First-principles data

According to DFT (PBE), AlInCu₂O₄ (Pnnm) has a lattice parameter a of 5.476 Å, a length of lattice vector b of 11.49 Å and a length of lattice vector c of 3.099 Å. At the PW91 level, the Ga₃P₂As(100) surface (I-4m2) (slab thickness = 5.8 Å) shows an electron affinity of 4.93 eV. According to DFT (PBEsol), a Ge_Si center (8-fold site) in Mg₄LaSi₃ (P4/mmm) (1/12 substitution) has a substitutional energy of -0.39 eV. According to PBE+D3(BJ), a Hg_In center (site 1 of 2) in AlGa₂In₂As₅ (Cm) (1/6 substitution) has a theoretical energy separation between the highest filled and lowest empty states of 0.000 eV. At the vdW-DF level, the WTaN₂(100) surface (Imm2) (slab thickness = 4.4 Å) (remark: doubtful: it includes the strain energy of another functional's geometry) shows a surface energy of 2.59 J m⁻². According to DFT (PBE), ZnBeSe₂ (I-42d) has a cell volume per atom of 20.2 Å3/atom. According to HSE06@PBE, BiNaTe₂ (R-3m) has a theoretical minimum vertical band gap of 1.805 eV. At the PET-MAD-S 1.6 (machine-learned potential) level, InAuPdPt (Pmm2) shows a cell volume per atom of 16.9 Å3/atom. According to DFT (PBE), a neutral Ge vacancy in MnCo2Ge (Fm-3m) (32-atom cell) (remark: doubtful) has a near-EF spin polarization of 62.92 %. At the DFT (PBEsol) level, the Al₂CuAg(110) surface (Pmmm) (slab thickness = 4.1 Å) shows a surface energy of 1.13 J m⁻². According to r²SCAN+SOC, a neutral Arᵢ center in lautite (CuAsS) (24 atoms per supercell) has a D(E) averaged from about 0.4 eV below to about 0.4 eV above EF of 0.114 states/eV per atom. At the r2SCAN meta-GGA level, a (100)-oriented slab of sodium iron arsenide (film thickness ~8 Å, plane indexed on the ordered lattice, Sn replacing the outermost As atoms) shows a net spin moment of 0.88 μB per atom. According to PET-OMat-S+D3(BJ) (machine-learned potential), Si substituting for Al in Li2InAlSe4 (I-4) (1 in 4) has a substitutional energy of 1.79 eV. According to vdW-DF2, the B₂NP(11-20) surface (R3m) (slab thickness = 8.7 Å) has an electron affinity of 4.55 eV. According to SevenNet-l3i5+D3(BJ) (machine-learned potential), a two-dimensional structure of WSSe (Pm) (2 ML) has a cleavage energy of 0.53 J m⁻². According to DFT-LDA, the rock-salt cesium bromide(001) surface (Fm-3m) (slab thickness = 7.2 Å) has an ionisation energy of 5.66 eV. In the lab, CsBr (Pm-3m) shows an ionisation energy of 7.29 eV (photoelectric threshold). According to DFT (PBE), a C_N center (next to 1 Nb and 3 Ti) in TiNbN₂ (P3m1) (5.56% C substitution) has a D(E) averaged from about 0.4 eV below to about 0.4 eV above EF of 0.533 states/eV per atom. At the r2SCAN meta-GGA level, a sheet of WMoTe4 (Pmmn) (2 layers) shows an ionisation energy of 4.86 eV. According to DFT (PBE), α-tantalum has a D(E) averaged from about 0.4 eV below to about 0.4 eV above EF of 1.320 states/eV per atom. At the DFT (PBEsol) level, a N_O center in Ca₃SiO (Imma) (12.5% N substitution) shows a lattice parameter a of 6.593 Å, a length of lattice vector b of 9.327 Å, a length of lattice vector c of 6.600 Å, a doped-site bond distance d_avg, averaged over the 6 nearest neighbours of 2.310 Å and a relative variation of the volume per atom of 0.553 %. At the DFT (PBE) level, ordered Mg₀.₅Zn₀.₅O (P-4m2) shows a lattice parameter a of 3.284 Å and a length of lattice vector c of 4.550 Å. According to r2SCAN meta-GGA, MoWGeSi₃ (Amm2) has a D(E) averaged from about 0.4 eV below to about 0.4 eV above EF of 0.117 states/eV per atom. According to DFT (PBEsol), a neutral V_N center (next to 2 Nb and 4 W) in WNb₂CN₂ (Amm2) (30 atoms per supercell) has a mean outward relaxation of the nearest neighbours around the defect of 0.007 Å and a greatest distance moved by any host atom of 0.040 Å. At the DFT (PBEsol) level, a neutral V_Ca center (next to 3 O and 3 S) in Ca₆O₄SeS (P-3m1) (36 atoms per supercell) shows a mean outward relaxation of the nearest neighbours around the defect of 0.105 Å and a greatest distance moved by any host atom of 0.247 Å.